First-principles data

aqueous-phase reaction of HF2⁻ with the hydrogen-terminated Si10 cage that cleaves the SiH-Si bond at a corner representing the (111) surface, 3 further explicit waters, etchant at 1 mol/L, associative path | ωB97M-V/C-PCM//B3LYP-D4 (remark: this method missed its lab check; the change with temperature is unreliable; a lower path may exist) | log10 of the Eyring rate per bond in s⁻¹ (80 °C, 1 mol/L of etchant) -6.0
OH⁻-mediated Si–N bond breaking in the Si(OH)3-NHSiF3 cluster model of silicon nitride in water, 3 further explicit waters, etchant at 1 mol/L, associative path | LC-ωPBE-D3(BJ)/SMD//B3LYP-D4 (remark: this method missed its lab check; the change with temperature is unreliable; a lower path may exist; ωB97M-V's Si-N barriers are far below those from measured etch rates) | log10 of the Eyring rate per bond in s⁻¹ (80 °C, 1 mol/L of etchant) 0.3
aqueous Si–N cleavage of the Si(NHSiH3)(OH)2-NHSiH3 cluster model of SiN_x with water as the reactant and H3PO4 as the promoter, 3 further explicit waters, etchant at 1 mol/L, associative path | PBE0-D3(BJ)/SMD//B3LYP-D4 (remark: this method missed its lab check; the change with temperature is unreliable; ωB97M-V's Si-N barriers are far below those from measured etch rates) | log10 of the Eyring rate per bond in s⁻¹ (80 °C, 1 mol/L of etchant) 3.6 | log10 of the Eyring rate per bond in s⁻¹ (160 °C, 1 mol/L of etchant) 3.2
Si–Si bond-breaking reaction in H2O solution between the F⁻ anion and an edge SiH(OH)-Si unit of the H-saturated Si10 cage representing a silicon (100) facet, 3 further explicit waters, etchant at 1 mol/L, associative path | PBE0-D3(BJ)/SMD//B3LYP-D4 (remark: this method missed its lab check; the change with temperature is unreliable) | log10 of the Eyring rate per bond in s⁻¹ (80 °C, 1 mol/L of etchant) 2.7
the aqueous cleavage of the Ge-H bond of GeH(SiH3)F-H (a cluster model of SiGe) by HF2⁻, 3 further explicit waters, etchant at 1 mol/L, associative path | DLPNO-CCSD(T)/CBS//B3LYP-D4 plus ωB97M-V/SMD solvation (remark: this method missed its lab check; the change with temperature is unreliable; ωB97M-V's barriers for Ge and SiGe are far above those from measured etch rates) | log10 of the Eyring rate per bond in s⁻¹ (80 °C, 1 mol/L of etchant) -8.4
OH⁻-induced silicon–oxygen bond cleavage in Si(OH)3–OB(OH)3⁻ (a molecular model of borosilicate glass) in aqueous medium, 3 further explicit waters, etchant at 1 mol/L, associative path | r2SCAN-D4/SMD//B3LYP-D4 (remark: this method missed its lab check; the change with temperature is unreliable; continuum solvation is poor at so high a charge) | log10 of the Eyring rate per bond in s⁻¹ (80 °C, 1 mol/L of etchant) 2.9
the aqueous cleavage of the Si-O bond of Si(NH2)2(OH)-OSiH3 (a cluster model of silicon oxynitride) by water (helped by H3PO4), 3 further explicit waters, etchant at 1 mol/L, associative path | ωB97M-V/C-PCM//B3LYP-D4 (remark: this method missed its lab check; the change with temperature is unreliable; probably overstates the barrier, as another protonated group would leave first) | log10 of the Eyring rate per bond in s⁻¹ (80 °C, 1 mol/L of etchant) 4.4 | log10 of the Eyring rate per bond in s⁻¹ (160 °C, 1 mol/L of etchant) 5.7
H2PO4⁻-promoted hydrolytic scission of the Si–N bond of the Si3N4 model cluster Si(NH2)2F-NHSiH3 in water, 3 further explicit waters, etchant at 1 mol/L, associative path | LC-ωPBE-D3(BJ)/SMD//B3LYP-D4 (remark: this method missed its lab check; the change with temperature is unreliable; ωB97M-V's Si-N barriers are far below those from measured etch rates) | log10 of the Eyring rate per bond in s⁻¹ (80 °C, 1 mol/L of etchant) 5.7 | log10 of the Eyring rate per bond in s⁻¹ (160 °C, 1 mol/L of etchant) 5.1
the aqueous cleavage of the Si-Br bond of Si(SiH3)3-Br (a cluster model of silicon after a halogen's etch) by NH3, 3 further explicit waters, etchant at 1 mol/L, associative path | r2SCAN-D4/SMD//B3LYP-D4 (remark: this method missed its lab check; the change with temperature is unreliable) | log10 of the Eyring rate per bond in s⁻¹ (80 °C, 1 mol/L of etchant) 4.4
breaking of the Ge–Si bond in the SiGe model compound Ge(SiH3)(OH)2-SiH3 by HF combined with HCl under aqueous conditions, 3 further explicit waters, etchant at 1 mol/L, its parts already together, associative path | PBE0-D3(BJ)/SMD//B3LYP-D4 (remark: this method missed its lab check; the change with temperature is unreliable; ωB97M-V's barriers for Ge and SiGe are far above those from measured etch rates) | log10 of the Eyring rate per bond in s⁻¹ (80 °C, 1 mol/L of preassociated etchant) -10.8
the aqueous cleavage of the Si-Si bond of Si(SiH3)2(OH)-SiH3 (a cluster model of silicon) by water, 2 further explicit waters, in pure water, direct path with no adduct | PBE0-D3(BJ)/SMD//B3LYP-D4 (remark: this method missed its lab check; the change with temperature is unreliable) | log10 of the Eyring rate per bond in s⁻¹ (80 °C, in pure water) -6.2 | log10 of the Eyring rate per bond in s⁻¹ (160 °C, in pure water) -4.4
hydrolytic Si–N scission by liquid H2O in a Si(NH2)2F-NHSiH3 cluster representing silicon nitride, 1 further explicit water, in pure water, associative path | PBE0-D3(BJ)/SMD//B3LYP-D4 (remark: this method missed its lab check; the change with temperature is unreliable; ωB97M-V's Si-N barriers are far below those from measured etch rates) | log10 of the Eyring rate per bond in s⁻¹ (80 °C, in pure water) 2.0 | log10 of the Eyring rate per bond in s⁻¹ (160 °C, in pure water) 2.5
aqueous-phase Si–C bond cleavage by H2O in a Si(CH3)2(OH)-CH3 cluster model of low-k organosilicate glass, 3 further explicit waters, in pure water, dissociative path | ωB97M-V/C-PCM//B3LYP-D4 (remark: this method missed its lab check; the change with temperature is unreliable) | log10 of the Eyring rate per bond in s⁻¹ (80 °C, in pure water) -20.1 | log10 of the Eyring rate per bond in s⁻¹ (160 °C, in pure water) -15.6
the aqueous cleavage of the Si-N bond of Si(OH)3-NH2 (a cluster model of silicon nitride) by F⁻, 2 further explicit waters, etchant at 1 mol/L, associative path | r2SCAN-D4/SMD//B3LYP-D4 (remark: this method missed its lab check; the change with temperature is unreliable; ωB97M-V's Si-N barriers are far below those from measured etch rates) | log10 of the Eyring rate per bond in s⁻¹ (80 °C, 1 mol/L of etchant) 6.9
hydrolytic Si–Br bond cleavage by aqueous acid (H3O⁺) in the Si(SiH3)3–Br cluster model of halogen-etched Si, 3 further explicit waters, etchant at 1 mol/L, associative path | ωB97M-V/C-PCM//B3LYP-D4 (remark: this method missed its lab check; the change with temperature is unreliable; rough, as its top isn't a saddle; probably too high, as the hydronium must stay beside the bond) | log10 of the Eyring rate per bond in s⁻¹ (80 °C, 1 mol/L of etchant) -3.0 | log10 of the Eyring rate per bond in s⁻¹ (160 °C, 1 mol/L of etchant) -1.9
aqueous-phase Si–O bond cleavage by H2O in a Si(CH3)(OH)2-OSiH3 cluster model of low-k organosilicate glass, 3 further explicit waters, in pure water, associative path | PBE0-D3(BJ)/SMD//B3LYP-D4 (remark: this method missed its lab check; the change with temperature is unreliable) | log10 of the Eyring rate per bond in s⁻¹ (80 °C, in pure water) -3.9 | log10 of the Eyring rate per bond in s⁻¹ (160 °C, in pure water) -2.6
HF2⁻-mediated Si–N bond breaking in the Si(NH2)F2-NH2 cluster model of silicon nitride in water, 3 further explicit waters, etchant at 1 mol/L, associative path | LC-ωPBE-D3(BJ)/SMD//B3LYP-D4 (remark: this method missed its lab check; the change with temperature is unreliable; ωB97M-V's Si-N barriers are far below those from measured etch rates) | log10 of the Eyring rate per bond in s⁻¹ (80 °C, 1 mol/L of etchant) 5.0
neutral aqueous hydrolysis of SiH2F–GeH3 (a cluster mimicking SiGe) at the Si–Ge bond, 3 further explicit waters, in pure water, associative path | PBE0-D3(BJ)/SMD//B3LYP-D4 (remark: this method missed its lab check; the change with temperature is unreliable; ωB97M-V's barriers for Ge and SiGe are far above those from measured etch rates) | log10 of the Eyring rate per bond in s⁻¹ (80 °C, in pure water) 1.3 | log10 of the Eyring rate per bond in s⁻¹ (160 °C, in pure water) 2.1
breaking of the Si–O bond in the SiO2 model compound Si(OSiH3)2F-OSiH3 by HF combined with ethanoic acid under aqueous conditions, 3 further explicit waters, etchant at 1 mol/L, its parts already together, associative path | r2SCAN-D4/SMD//B3LYP-D4 (remark: this method missed its lab check; the change with temperature is unreliable) | log10 of the Eyring rate per bond in s⁻¹ (80 °C, 1 mol/L of preassociated etchant) 4.9
OH⁻ attack in aqueous solution that breaks the Si–Si bond of SiF-Si below the dimer of a nine-atom Si(100) cluster passivated with hydrogen, 3 further explicit waters, etchant at 1 mol/L, associative path | ωB97M-V/C-PCM//B3LYP-D4 (remark: this method missed its lab check; the change with temperature is unreliable) | log10 of the Eyring rate per bond in s⁻¹ (80 °C, 1 mol/L of etchant) 5.2
the aqueous cleavage of the Si-O bond of Si(OH)3-OSiH3 (a cluster model of SiO2) by H3PO4, 3 further explicit waters, etchant at 1 mol/L, associative path | ωB97M-V/C-PCM//B3LYP-D4 (remark: this method missed its lab check; the change with temperature is unreliable) | log10 of the Eyring rate per bond in s⁻¹ (80 °C, 1 mol/L of etchant) 0.6 | log10 of the Eyring rate per bond in s⁻¹ (160 °C, 1 mol/L of etchant) 0.8
aqueous H2O2 oxidation of the Si–H bond in the SiGe model cluster Si(GeH3)(SiH3)(OH)–H, 3 further explicit waters, etchant at 1 mol/L, multistep oxidation | LC-ωPBE-D3(BJ)/SMD//B3LYP-D4 (remark: this method missed its lab check; the change with temperature is unreliable) | log10 of the Eyring rate per bond in s⁻¹ (80 °C, 1 mol/L of etchant) -10.4
HO2⁻-mediated Ge–Ge bond oxidation of the Ge model cluster Ge(GeH3)3–GeH3 in water, 3 further explicit waters, etchant at 1 mol/L, multistep oxidation | ωB97M-V/C-PCM//B3LYP-D4 (remark: this method missed its lab check; the change with temperature is unreliable; ωB97M-V's barriers for Ge and SiGe are far above those from measured etch rates) | log10 of the Eyring rate per bond in s⁻¹ (80 °C, 1 mol/L of etchant) -3.5
aqueous cleavage of the Si-O bond of Si(CH3)3-OSi(OH)3 (a cluster model of a silylated oxide or low-k film) by HF with HCl, 3 further explicit waters, etchant at 1 mol/L, its parts already together, direct path with no adduct | PBE0-D3(BJ)/SMD//B3LYP-D4 (remark: this method missed its lab check; the change with temperature is unreliable) | log10 of the Eyring rate per bond in s⁻¹ (80 °C, 1 mol/L of preassociated etchant) -3.2
the aqueous cleavage of the Si-N bond of Si(OH)3-NH2 (a cluster model of silicon nitride) by acid hydrolysis with H3O⁺, 6 further explicit waters, etchant at 1 mol/L, associative path | ωB97M-V/C-PCM//B3LYP-D4 (remark: this method missed its lab check; the change with temperature is unreliable; ωB97M-V's Si-N barriers are far below those from measured etch rates) | log10 of the Eyring rate per bond in s⁻¹ (80 °C, 1 mol/L of etchant) 9.1 | log10 of the Eyring rate per bond in s⁻¹ (160 °C, 1 mol/L of etchant) 8.8
aqueous cleavage of the Si-O bond of Si(CH2SiH3)(OH)2-OSiH3 (a cluster model of a low-k film or a silane's monolayer) by HF with H3O⁺, 3 further explicit waters, etchant at 1 mol/L, its parts already together, associative path | PBE0-D3(BJ)/SMD//B3LYP-D4 (remark: this method missed its lab check; the change with temperature is unreliable) | log10 of the Eyring rate per bond in s⁻¹ (80 °C, 1 mol/L of preassociated etchant) -0.2
hydrolytic Si–Br bond cleavage by aqueous acid (H3O⁺) in the SiH(SiH3)2–Br cluster model of halogen-etched Si, 3 further explicit waters, etchant at 1 mol/L, associative path | LC-ωPBE-D3(BJ)/SMD//B3LYP-D4 (remark: this method missed its lab check; the change with temperature is unreliable; probably too high, as the hydronium must stay beside the bond) | log10 of the Eyring rate per bond in s⁻¹ (80 °C, 1 mol/L of etchant) 2.4 | log10 of the Eyring rate per bond in s⁻¹ (160 °C, 1 mol/L of etchant) 2.3
In–P bond cleavage in In(OH)2(H2O)-PH2 (a cluster model of InP) by HCl in aqueous solution, 3 further explicit waters, etchant at 1 mol/L, its parts already together, a path on which the metal first binds the new group | LC-ωPBE-D3(BJ)/SMD//B3LYP-D4 (remark: this method missed its lab check; the change with temperature is unreliable; the metal has fewer neighbors than in many solids, so may react far more easily than its film; the metal may hold too few waters; ωB97M-V's barriers on metals are below measured ones) | log10 of the Eyring rate per bond in s⁻¹ (80 °C, 1 mol/L of preassociated etchant) 0.9
HF-induced Ge-Ge bond breaking in GeH(GeH3)2-GeH3 (a germanium cluster model) in water, 3 further explicit waters, etchant at 1 mol/L, direct path with no adduct | ωB97M-V/C-PCM//B3LYP-D4 (remark: this method missed its lab check; the change with temperature is unreliable; ωB97M-V's barriers for Ge and SiGe are far above those from measured etch rates) | log10 of the Eyring rate per bond in s⁻¹ (80 °C, 1 mol/L of etchant) -14.9
the aqueous cleavage of the Si-N bond of Si(NH2)3-NHSi(CH3)3 (a cluster model of SiCN) by HF2⁻, 3 further explicit waters, etchant at 1 mol/L, associative path | r2SCAN-D4/SMD//B3LYP-D4 (remark: this method missed its lab check; the change with temperature is unreliable; probably overstates the barrier, as another protonated group would leave first; ωB97M-V's Si-N barriers are far below those from measured etch rates) | log10 of the Eyring rate per bond in s⁻¹ (80 °C, 1 mol/L of etchant) 6.9
aqueous cleavage of the Si-Si bond of SiH2(OH)-SiH2PH2 (a cluster model of phosphorus-doped silicon) by F⁻, 3 further explicit waters, etchant at 1 mol/L, associative path | r2SCAN-D4/SMD//B3LYP-D4 (remark: this method missed its lab check; the change with temperature is unreliable) | log10 of the Eyring rate per bond in s⁻¹ (80 °C, 1 mol/L of etchant) 3.9
Y–O bond cleavage in YCl2(H2O)-OY(OH)2(H2O) (a cluster model of Y2O3) by HCl in aqueous solution, 3 further explicit waters, etchant at 1 mol/L, its parts already together, a path on which the metal first binds the new group | r2SCAN-D4/SMD//B3LYP-D4 (remark: this method missed its lab check; the change with temperature is unreliable; the metal has fewer neighbors than in many solids, so may react far more easily than its film; the metal may hold too few waters; ωB97M-V's barriers on metals are below measured ones; forms with a further bridge, which can be much lower, were left out) | log10 of the Eyring rate per bond in s⁻¹ (80 °C, 1 mol/L of preassociated etchant) 3.5